First-principles data

formula & system & functional & interatomic Cl-Zr distance in the activated complex (bond made by the reaction) [Å] & interatomic Nb-F distance in the activated complex (bond made by the reaction) [Å] & Nb-Cl separation at the saddle point (bond broken in the reaction) [Å] & F-Zr separation at the saddle point (bond broken in the reaction) [Å] & lower bound on the imaginary frequency of the transition state [cm^-1] \\
\hline
β-ZrF4(100) decorated with a single ZrF4 unit & ligand transfer F* + NbCl5 → Cl* + NbFCl4, which hands Cl to the added Zr atom (originally bonded to 6 F), 1.54 nm² supercell & r²SCAN+rVV10 & 2.41 & 2.02 & 3.52 & 2.18 & 36 \\